Formula  Space group  Case  Method  Result  observed
Bi2ClNbO5  P-1, No. 2  -  r²SCAN+D4  energy of formation -2.0 eV/atom  -
CS6Si4  F-43m, No. 216  substitutional boron impurity at the carbon site  r²SCAN+rVV10, against HSE06's band edges  dopant acceptor level above the valence-band top 0.13 eV; defect's deepest level, from the nearer band edge 0.13 eV  -
BiTe15Zr8  Cm, No. 8  -  r²SCAN  bulk modulus 20 GPa  -
AlN2Ta (10-14) surface  P63/mmc, No. 194  -  r²SCAN  surface energy 2.8 J/m2  -
La2Tm3Ru2  P-1  -  r²SCAN  density 8.83 g/cm³; energy above competing phases 24 meV/atom; states at Fermi level 0.83 per eV per atom  -
ordered ZnZr0.5Ti0.5N2  P3m1, No. 156  -  HSEsol  theoretical least direct gap 2.45 eV; theoretical band gap with spin-orbit coupling 2.43 eV; density 6.06 g/cm³; energy above competing phases 51 meV/atom  -
LiV4Zn3  C2/m, No. 12  -  r²SCAN  bulk modulus 118 GPa  -
BiHf2NaTa5  P4/nmm, No. 129  -  r²SCAN  energy of formation 0.0 eV/atom  -
InGaF4  Cmcm  -  r²SCAN  net moment 0.0 μB/atom  -
beta-O4SnW  -  -  PBEsol  theoretical least direct gap 3.64 eV  optical gap = 2.91 eV (β, powder, microcubes)
NaOs6Si6Sr2Y2  Amm2, No. 38  -  r²SCAN  net moment 0.0 μB/atom  -
Bi5Se16Zr5  Cm, No. 8  -  rev-vdW-DF2  energy of formation -0.9 eV/atom  -